Simulation summary

an YAs/In2AsP(001) Schottky junction was studied in r2SCAN with HSE06 band edges (remark: this method failed a lab check: a barrier's change between two contacts on one III–V crystal; this method failed a lab check: a barrier's change between two nitrides or other such compounds on Si or Ge), where its electron barrier equals 0.27 eV and its hole barrier equals 0.48 eV. Within HSE06 + SOC, the In0.3125Al0.6875As0.875Sb0.125/In0.5Ga0.5P0.75Sb0.25 interface, coherently strained to (001)-oriented InP is found to have an electron barrier from the first layer into the second of -0.280 eV, a hole barrier from the first layer into the second of -0.211 eV, a calculated first layer's gap of 1.535 eV and a calculated second layer's gap of 1.043 eV. Within r2SCAN+rVV10 with HSE06 band edges, Ni2Si(101)/MgB4(100) (remark: this method failed a lab check: a barrier's change between two metals on one substrate) is found to have an electron barrier of 1.12 eV and a hole barrier of -0.44 eV. Within r2SCAN+rVV10, a Pt(001)/BaO-ended BaTiO3(001) stack (remark: the interface didn't stay intact) is found to have a spacing of 2.32 Å. GaSb(110) with a CdSnP2(101) overlayer was studied in r2SCAN+rVV10 with HSE06 band edges, where its valence offset (film less substrate) equals -0.89 eV and its conduction offset (film less substrate) equals -0.30 eV. ZnSnP2(110) with an InGaP2(100) [zincblende (110)] overlayer was studied in r2SCAN+rVV10 with dielectric-dependent hybrid r2SCAN band edges (remark: not checked against measurements), where its valence offset (film less substrate) equals -0.07 eV and its conduction offset (film less substrate) equals 0.05 eV. Within r2SCAN+rVV10, KNiF3(100) deposited on orthorhombic BaTiO3(100) is found to have a work of separation of 2.26 J/m², a shortest distance across of 1.97 Å and an interface dipole of 2.09 eV. Within r2SCAN with HSE06 band edges, a crystalline Nb3ZrN4 gate electrode on a-ZrO2, with 2 O/nm² at the interface (remark: a learned potential made the glass; doubtful) is found to have a hole barrier of 3.701 eV. La in place of Ti at the interface of C49-TiSi2(010) on Si0.5Ge0.5(001) (1.62×10¹⁴ per cm²) was studied in HSE06 (remark: a lone dopant may differ; an idealized interface; the same calculation in r2SCAN failed its lab check), where its electron barrier equals 0.47 eV and its hole barrier equals 0.46 eV. Within r²SCAN, a crystalline Mo3Hf gate electrode on a-HfSiO4, with 4.5 O/nm² at the interface (remark: a learned potential made the glass; this method failed its lab check) is found to have an effective work function of 4.265 eV. ZrGe2(001) deposited on As2Te3(001) was studied in r2SCAN+rVV10 (remark: this method failed a lab check: work of separation), where its work of separation equals 1.16 J/m². a NiSi/AlGaN2(0001) Schottky junction was studied in r²SCAN, where its interface energy equals 1.50 J/m².